tetragonal SnGe (P4̄m2), Sb_Ge (next to 2 Ge and 2 Sn), 1 out of 16 | HSE06 hybrid DFT | substitution energy 0.25 eV